First-principles data

Zr2Al2O7 glass, reaction Zr-O + HBr → Zr-Br + H-O of one molecule with one Zr-O bond, single 2.15 Å bond chosen for low E_TS, 7 O around the attacked Zr, 2 Al and 1 Zr around the leaving O, whose other bonds make 103° and 129° with this one by r2SCAN+rVV10 (remark: this method missed its lab check on reaction energies; a learned potential made the glass; other bonds change too; the search is unsure in glasses with a metal; the molecule splits at another bond first; the attacked bond doesn't fully break) => energy change on reaction, starting from the free gas and the gas-free glass (negative when favoured) 0.49 eV
SiH2Cl2* → SiHCl2* + H* on O-precovered, Si-terminated tetragonal WSi2(112) (14.5 O/nm²), periodic surface cell of 1.24 square nanometres by optB88-vdW//rev-vdW-DF2 (remark: not checked against measurements; the surface itself rearranges; it may split as it lands; the layer rearranges into a higher form than its reference, and a lower one may exist; an adsorbed state may be short-lived; the layer rearranges into a lower form than its reference; the layer has a lower arrangement that the search missed; may include a further rebuilding of the surface) => reaction energy with each species adsorbed separately 0.69 eV
reaction CpH* → (Cp)* + H* on Al/Cu-terminated η2-CuAl(001) (axes b < c < a) by RPBE//rev-vdW-DF2 (remark: not checked against measurements) => reaction energy with each species adsorbed separately 0.17 eV
step from cyclo[CCH2CH2CHCHCH2CH2CH]* and O* (initial state) to cyclo[CCH2CH2CHCHCH2CHCH]* and OH* (final state) on the Rh(100) facet by r2SCAN+rVV10//rev-vdW-DF2 (remark: not checked against measurements) => reaction energy with each species adsorbed separately -0.65 eV
reaction AlH(Cp)* → Al(Cp)* + H* on Al-terminated NiAl(100) by optB88-vdW//rev-vdW-DF2 (remark: this method puts whole depositions too far uphill; an adsorbate's ring lies on the surface, and has nearly left its metal) => reaction energy with each species adsorbed separately 0.02 eV
hydroxylated wurtzite ZnO (10-10) with terminal OH, bridging OH and H2O densities of 3.0, 3.0 and 3.0 nm⁻² respectively, reaction O-H* + InMe3 → O-InMe2* + CH4 (first ligand exchange), 1.34 nm² simulation cell by r2SCAN+rVV10 (remark: not checked against measurements) => reaction energy from separated reactants to separated products -2.15 eV, reaction energy excluding product desorption (separated reactants to adsorbed products) -2.40 eV, desorption energy of the volatile product 0.25 eV
reaction Ru(acac)2(CO)* → Ru(acac)(CO)* + acac* on Al/Ru-terminated RuAl(110), acac: acetylacetonate by RPBE//rev-vdW-DF2 (remark: this method puts whole depositions too far uphill) => reaction energy with each species adsorbed separately -0.52 eV
(0001) surface of fluorinated α-Al2O3, 15.3 F atoms/nm², ligand transfer F* + SiCl4 → Cl* + SiFCl3, which hands Cl to a top Al atom (originally bonded to 3 O and 3 F; already with 2 Cl in place of as many F), in-plane supercell area: 1.37 nm2 by ωB97M-V//r2SCAN+rVV10 (remark: not checked against measurements; a state may be metastable) => reaction energy with the surface in its lowest-energy configuration found, separated reactants to separated products 0.81 eV
step MoF* → Mo* + F* on the Si-terminated Mo3Si(110) surface with a Si precoverage of 14.8 nm⁻², periodic surface cell of 1.35 square nanometres by RPBE//rev-vdW-DF2 (remark: this method puts whole depositions too far uphill; the surface itself rearranges; the layer rearranges into a higher form than its reference, and a lower one may exist; an adsorbed state may be short-lived; the layer has a lower arrangement that the search missed) => reaction energy with each species adsorbed separately 0.16 eV
SiO2 (amorphous, OH coverage 4.1 nm⁻²), reaction O-H* + O-Ta(NtBu)(NMe2)2* → (O)2Ta(NtBu)(NMe2)* + HNMe2 (later ligand exchange; following O-H* + Ta(NtBu)(NMe2)3 → O-Ta(NtBu)(NMe2)2* + HNMe2; the grafted Ta is bonded to one O of the surface), computational cell spanning 1.45 nm^2 by r2SCAN+rVV10 (remark: not checked against measurements; may be largely strain; one patch of a glass that a learned potential made) => reaction energy to the separated products 0.41 eV, reaction energy excluding product desorption -0.39 eV, energy of desorption of the volatile reaction product 0.80 eV
surface reaction CH3C(O)CHC(CH2)O* → CH3CCHC(CH2)O* + O* over θ-CuAl2(101) (Al/Cu termination) by rev-vdW-DF2 (remark: not checked against measurements) => reaction energy with each species adsorbed separately -0.91 eV
the reaction Si3H8* → SiH3SiHSiH3* + H* on Ni/Si-terminated NiSi(111) precovered with 0.6 iPr-dad per nm², 1.54 nm² cell, iPr-dad: 1,4-diisopropyl-1,4-diazabutadiene by optB88-vdW//rev-vdW-DF2 (remark: not checked against measurements; an adsorbed state may be short-lived) => reaction energy with each species adsorbed separately -1.30 eV
elementary step NiCl2* → NiCl* + Cl* on the Si termination of NiSi2(111) at 15.6 nm⁻² Ni precoverage, periodic surface cell of 1.15 square nanometres by RPBE//rev-vdW-DF2 (remark: this method puts whole depositions too far uphill) => reaction energy with each species adsorbed separately 0.32 eV
cyclo[C(CCH2)CHCHCHCH]* → cyclo[C(CCH2)CCHCHCH]* + H* on Co/Si-terminated CoSi2(110) by rev-vdW-DF2 (remark: not checked against measurements) => reaction energy with each species adsorbed separately -0.05 eV
La2Si2O7 glass, reaction La-O + H2 → La-H + H-O of one molecule with one La-O bond, search over bonds of this kind, lowest result by rev-vdW-DF2 on r2SCAN+rVV10 geometries (remark: the same calculation in r2SCAN+rVV10 missed its lab check on reaction energies; a learned potential made the glass; the search is unsure in glasses with a metal; the attacked bond doesn't fully break) => energy change on reaction, starting from the free gas and the gas-free glass (negative when favoured) -0.13 eV
F-terminated bixbyite Y2O3(111) (3.1 F nm⁻²), ligand transfer F* + Al(CH3)3 → CH3* + AlF(CH3)2, which hands CH3 to a top Y atom (originally bonded to 3 O and 3 F), in-plane supercell area: 1.94 nm2 by RPBE//r2SCAN+rVV10 (remark: not checked against measurements) => reaction energy from the separated reactants to the separated products 1.03 eV, E(adsorbed products) − E(separated reactants) -0.48 eV, energy to desorb the gaseous product 1.51 eV
Zn2SiO4 glass, reaction Si-O + NH3 → Si-NH2 + H-O of one molecule with one Si-O bond, at one 1.6 Å bond between the attacked Si (bonded to 4 O) and the leaving O (bonded to 1 Si and 1 Zn, bond angle 109°), selected for its low transition state by r2SCAN on r2SCAN+rVV10 geometries (remark: the same calculation in r2SCAN+rVV10 missed its lab check on reaction energies; a learned potential made the glass; other bonds change too; the search is unsure in glasses with a metal; includes a lasting rearrangement of the glass) => energy change on reaction, starting from the free gas and the gas-free glass (negative when favoured) -0.03 eV
the reaction C2H2* → 2 CH* on Al/Co-terminated CoAl(110) precovered with 4.4 CO per nm², 0.91 nm² cell by rev-vdW-DF2 (remark: not checked against measurements) => reaction energy with each species adsorbed separately 0.70 eV
Nb2O5 glass, reaction Nb-O + HF → Nb-F + H-O of one molecule with one Nb-O bond, site selected as typical, Nb–O distance 1.83 Å, first shell of 5 O for the attacked Nb and 2 Nb for the leaving O, Nb–O–Nb = 136° by rev-vdW-DF2 on r2SCAN+rVV10 geometries (remark: the same calculation in r2SCAN+rVV10 missed its lab check on reaction energies; a learned potential made the glass; other bonds change too; the search is unsure in glasses with a metal; the attacked bond doesn't fully break) => energy change on reaction, starting from the free gas and the gas-free glass (negative when favoured) -0.36 eV
bare InN(0001)-2×2 surface with In adatoms, reaction HCl(g) → Cl* + H* (dissociative adsorption; Cl goes to the In adatom and H to the In rest atom) at an adatom and the nearest rest atom (bare In and bare In), 1.30 nm² simulation cell by r2SCAN+rVV10 (remark: not checked against measurements; its electronic state is in doubt; the path was followed in a higher electronic state) => overall reaction energy, from the separated reactants to the product -1.78 eV
β-ZrF4(100) with one added ZrF4 unit, ligand transfer F* + TiCl4 → Cl* + TiFCl3, which hands Cl to the added Zr atom (originally bonded to 6 F; already with 2 Cl in place of as many F), in-plane supercell area: 1.54 nm2 by rev-vdW-DF2//r2SCAN+rVV10 (remark: not checked against measurements; other bonds change too) => reaction energy from the separated reactants to the separated products 0.15 eV, energy to desorb the gaseous product 0.24 eV
Ti(CH3)Cl3 + AlH3 → Ti(CH3)Cl2 + AlH3Cl reaction with all species adsorbed on Al-terminated Al3Ti(110) by r2SCAN+rVV10//rev-vdW-DF2 (remark: this method puts whole depositions too far uphill; may include the slab's own magnetism) => reaction energy with each species adsorbed separately 0.10 eV
AlH3Cl + NiCl → AlH2Cl + NiHCl reaction with all species adsorbed on Al-terminated Ni2Al3(10-11) by r2SCAN+rVV10//rev-vdW-DF2 (remark: this method puts whole depositions too far uphill) => reaction energy with each species adsorbed separately 0.07 eV
decomposition of chemisorbed or physisorbed HfF3 to surface-bound HfF2 and F on Hf/N-terminated HfN(100) by rev-vdW-DF2 (remark: this method puts whole depositions too far uphill) => reaction energy with each species adsorbed separately 0.22 eV